With optB88-vdW//rev-vdW-DF2, we obtain for the surface step Mo(CH2CHCH2)* + H* → Mo* + CH3CHCH2* on the Mo(110) surface (remark: this method puts whole depositions too far uphill) a reaction energy (each species adsorbed separately) of 0.46 eV.
With rev-vdW-DF2, we obtain for CH3CHCH2 on the mixed aluminum/nickel-terminated NiAl (110) surface a shortest bond from adsorbate C to surface Ni of 2.11 Å, a longest C-H bond length within the adsorbate of 1.10 Å and a longest C-C bond length within the adsorbate of 1.51 Å.
With PBEsol, we obtain for Si randomly substituted for W in WC (tungsten carbide) (P-6m2) (12% of W sites, equivalent to 5.9 per 100 total lattice sites) (remark: some light atoms bonded to each other) a density of states at the Fermi level of 0.23 states/(eV atom).
Calculations on interstitial H at the Σ5 (310)[001] symmetric tilt grain boundary in θ-CuAl2 (areal solute density 1/0.91 nm⁻²) with RPBE (remark: not checked against measurements) yield a Rice-Wang change in the work of separation per solute atom (negative if embrittling) (solute left where the cleavage finds it) of -0.58 eV.
With PBEsol with a finer k-mesh on r2SCAN+rVV10 geometries, we obtain for an orthorhombic (Pca2_1) Hf0.5Zr0.5O2(001) ferroelectric capacitor with Mo(110) electrodes at zero bias (8 cation planes thick, ordered alloy, bcc Mo strained to fit the film, abrupt single-domain model, polarization counted from cubic fluorite, with 1 O removed for each outermost cation at its top interface, at the bottom electrode) (remark: the same calculation in r2SCAN+rVV10 missed its lab check; includes any change in the interface's bonding) a change in the electron barrier on polarization switching (pointing away from the electrode minus toward it) of -0.08 eV.
With HSE06, we obtain for an O vacancy in amorphous InGaZnO4 (cooled at 270 K/ps) (168-atom sample no. 2) (remark: a learned potential made the glass; not checked against measurements; corrected for the glass's own relaxation) a long-range migration barrier from the deepest site (charge +2) of 1.63 eV.
Calculations on (Gd, Ce)-codoped ZrO2 in the antipolar Pbca structure (12.5% and 6.25% cation substitution, respectively, with compensating vacancies at 3.12% of O sites) (0 GPa, Zr26Gd4Ce2O62 quasirandom supercell, single configuration) with PBEsol (remark: not checked against measurements; the antipolar phase is strongly distorted) yield a shortest edge of the pseudocubic cell of 5.115 Å, a middle edge of the pseudocubic cell of 5.165 Å and a longest edge of the pseudocubic cell of 5.244 Å.
With HSE06-D3(BJ)//r2SCAN+rVV10, we obtain for MoCl5 adsorbed on a full inhibitor layer of acetic acid (bound by AcOH + OH* → C2H3O2* + H2O; 5.7 per nm²) on w-CoO(0001) with a bridging OH density of 5.7 × 10¹⁴ cm⁻² (Co native oxide model) (supercell area of 1.40 nm²) (remark: not checked against measurements; its electronic state is in doubt; the adsorbed precursor is ionized, so this holds only at about one per cell) a molecular adsorption energy (negative if bound) of -0.47 eV.